First-principles data

* rutile-type zirconia: HSE06 formation enthalpy -3.55 eV atom⁻¹; vs experiment: ZrO2 (phase not stated): formation enthalpy -1095 kJ/mol (298 K)